DFT results

AlN (P6$_{3}$mc), ordered Sb-for-N substitution (1 per 8 N sites), wurtzite phase, neutral Al$_{8}$N$_{7}$Sb cell with P3m1 symmetry, sheared on the (10-10) plane in the [-12-10] direction, all other stresses relaxed to zero | HSE06 on r2SCAN geometries (remark: on a coarse k-mesh that may miss the band edges) | band gap (from the highest filled to the lowest empty level, so zero if the guest adds carriers, at r2SCAN's highest stress): 2.03 eV
cubic TaN (Fm-3m), freestanding 0.65-nm-diameter nanowire oriented along the [111] direction, modeled as a periodic Ta$_{12}$N$_{12}$ cell of 24 atoms | PBEsol + non-self-consistent spin-orbit coupling on rescaled r2SCAN geometries (remark: partly reconstructed from the ideal cut; functionals differ widely on its moments) | calculated band gap: 0.20 eV [experimental value: undoped TaN (NaCl type, Fm-3m): band gap 0 eV (a metal, no gap)]
ZnTe (F-43m), in shear on (111) along [-1-12], other stresses relaxed | HSE06 on r2SCAN geometries (remark: on a coarse k-mesh that may miss the band edges) | band gap (at r2SCAN's highest stress): 0.71 eV
rhombohedral Al$_{2}$O$_{3}$ (R-3c), brittle cleavage parallel to the (10-14) crystallographic plane, corundum-type structure, a cut that shares one atomic plane's atoms between the two sides, with O outermost on both sides | r²SCAN (remark: this cut was chosen for its relaxed work, and a flat one may break fewer bonds; on a k-mesh that may miss the band edges) | calculated band gap (at a rigid opening of 0.15 Å): 6.97 eV | calculated band gap (at a rigid opening of 0.3 Å): 6.47 eV | calculated band gap (at a rigid opening of 0.45 Å): 5.89 eV | calculated band gap (at a rigid opening of 0.49 Å): 5.73 eV | calculated band gap (at a rigid opening of 0.6 Å): 5.27 eV | calculated band gap (at a rigid opening of 0.8 Å): 4.40 eV